Computed values

crystal & space group & system & functional & result \\
\hline
cubic Ru$_6$PtPd & Fm-3m, No. 225 & in the unit cell of Fe$_6$PtPd & WC & electronic density of states near the Fermi level (within about 0.2 eV) 0.904 states/eV per atom \\
Ba2NiO2F2 & I4/mmm & - & SevenNet-l3i5 (machine-learned potential) & atomic volume 17.8 Å³/atom \\